Compound & System & Theory & Remark & W 4f7/2 core-level binding energy relative to EF (calibrated against one experimental peak) [eV] & EB(W 4f7/2) − EB(substrate W 4f7/2) [eV] \\
\hline
bare (110)-oriented tungsten surface & surface W atom (bonded to 10 W, and to Cl and Al of the adsorbate; 0.1 Å above the adsorbate-free surface's top heavy atom; one of 2 alike) beside intact adsorbed AlCl3, coverage 0.88 × 10¹⁴ cm⁻² & PBEsol ΔSCF on r2SCAN+rVV10 geometries & its lab check passed, but had no case like this; at best metastable, as a reacted form is lower & 31.35 & -0.04 \\